{"compound": "BN", "system": "sheet", "method": "HSE06@PBE", "ionization potential [eV]": 6.6}